Compound & Symmetry & Method & Bulk modulus [GPa] \\
\hline
Ir4Ga3Ge & P4/mmm & PBEsol & 241 \\